DFT results

When A15 niobium-germanium (uniaxial [110] strain of +1.5%) is calculated with r²SCAN (remark: doubtful: the cells may differ in a second way, such as a distortion that only some of them made, so their differences needn't come from the stated change), the d_min(Ge–first shell) is 2.877 angstrom.